DFT results

Formula & Symmetry & Method & Result & measured \\
\hline
rock-salt ZrN & Fm-3m & GGA-PBEsol & density 7.41 g/cm³; energy above competing phases -97 meV/atom; states at Fermi level 0.33 per eV per atom & density = 7.3 g/cm³ (B1, X-ray) \\
zinc orthostannate (Zn$_{2}$SnO$_{4}$) & P4$_{3}$22 & r²SCAN & density 6.42 g/cm³; energy above competing phases 8 meV/atom; cohesive energy 4.24 eV/atom & Zn2SnO4 (spinel, Fd-3m): density = 6.393 g/cm³ (X-ray density) \\
LaPdSn & Pnma & r2SCAN+rVV10 & density 8.33 g/cm³; energy above competing phases 18 meV/atom; cohesive energy 5.03 eV/atom; states at Fermi level 0.79 per eV per atom & - \\
Sc$_{3}$Ni$_{2}$Al$_{4}$ & Cmcm & r²SCAN & density 4.12 g/cm³; energy above competing phases 3 meV/atom; cohesive energy 4.61 eV/atom; states at Fermi level 0.51 per eV per atom & - \\
α-quartz germanium dioxide & P3$_{1}$21 & r²SCAN & density 4.26 g/cm³; energy above competing phases 58 meV/atom; cohesive energy 4.95 eV/atom & density = 4.23 g/cm³ (trigonal, C8 type), cohesive energy = 4.9094 eV per atom (hexagonal, 0 K) \\
Ac$_{2}$InTe & Fm$\bar{3}$m & r2SCAN+rVV10 & density 8.41 g/cm³; energy above competing phases 311 meV/atom; cohesive energy 4.10 eV/atom; states at Fermi level 1.16 per eV per atom & - \\
InAlN$_{2}$ & Pna2$_{1}$ & r²SCAN & density 5.55 g/cm³; energy above competing phases 14 meV/atom; cohesive energy 4.74 eV/atom & - \\
TiTe$_{5}$ & Cmcm & rev-vdW-DF2 & density 6.03 g/cm³; energy above competing phases 9 meV/atom; states at Fermi level 0.21 per eV per atom & - \\
V$_{2}$WMo & F$\bar{4}$3m & r²SCAN & density 10.95 g/cm³; energy above competing phases 18 meV/atom; cohesive energy 5.83 eV/atom; states at Fermi level 0.89 per eV per atom & - \\
Nb$_{2}$Pt$_{3}$ & Immm & r2SCAN+rVV10 & density 16.11 g/cm³; energy above competing phases 23 meV/atom; cohesive energy 7.11 eV/atom; states at Fermi level 0.55 per eV per atom & - \\
Ta6AlSb & Pm-3 & r²SCAN & density 14.31 g/cm³; energy above competing phases 47 meV/atom; cohesive energy 6.89 eV/atom; states at Fermi level 1.33 per eV per atom & - \\
HoNiAl$_{4}$ & Cmcm & r²SCAN & density 5.44 g/cm³; energy above competing phases -3 meV/atom; states at Fermi level 0.32 per eV per atom & - \\
chalcopyrite silver aluminum sulfide & - & r2SCAN+rVV10 & density 3.94 g/cm³; energy above competing phases -61 meV/atom; cohesive energy 4.17 eV/atom & density = 3.94 g/cm³ (chalcopyrite) \\
Sr$_{3}$InP$_{3}$ & Pnma & r²SCAN & density 4.02 g/cm³; energy above competing phases -32 meV/atom; cohesive energy 3.73 eV/atom & density = 4.06 g/cm³ (orthorhombic, X-ray density) \\
Ge$_{8}$Te$_{7}$Se & R3m & r2SCAN+D4 & density 5.87 g/cm³; energy above competing phases 29 meV/atom & - \\
alpha-Zn2V2O7 & C2/c & r²SCAN & density 3.95 g/cm³; energy above competing phases -20 meV/atom; cohesive energy 5.17 eV/atom & - \\
Cu$_{24}$PtTi$_{3}$Mo$_{4}$Se$_{32}$ & Cm & r²SCAN & density 5.62 g/cm³; energy above competing phases 33 meV/atom; cohesive energy 3.84 eV/atom & - \\
Ba$_{2}$La$_{2}$Se$_{5}$ & Cmce & r²SCAN & density 5.69 g/cm³; energy above competing phases 14 meV/atom; cohesive energy 5.10 eV/atom & - \\
TiSn$_{2}$Se$_{4}$ & Pbam & r2SCAN+rVV10 & density 5.34 g/cm³; energy above competing phases 62 meV/atom; cohesive energy 4.01 eV/atom & - \\
Ni5Ir & C2/m & r²SCAN & density 11.90 g/cm³; energy above competing phases 15 meV/atom; cohesive energy 5.06 eV/atom; states at Fermi level 1.11 per eV per atom & - \\
CaGeN$_{2}$ & I$\bar{4}$2d & r2SCAN+rVV10 & density 4.50 g/cm³; energy above competing phases -141 meV/atom; cohesive energy 4.83 eV/atom & - \\
ScCrC$_{2}$ & Pnma & GGA-PBEsol & density 4.99 g/cm³; energy above competing phases 99 meV/atom; states at Fermi level 0.56 per eV per atom & - \\
rock-salt barium sulfide & - & r2SCAN+rVV10 & density 4.31 g/cm³; energy above competing phases -327 meV/atom; cohesive energy 5.10 eV/atom & density = 4.3 g/cm³ (cubic, 293 K), cohesive energy = 218 kcal/mol, or 4.73 eV per atom \\
tungsten trioxide (WO$_{3}$) & R3c & r²SCAN & density 7.13 g/cm³; energy above competing phases 10 meV/atom; cohesive energy 6.43 eV/atom & WO3 (P21/c): density = 7.16 g/cm³ (specific gravity), cohesive energy = 2439.8 kJ/mol (enthalpy of atomisation at 298.15 K) \\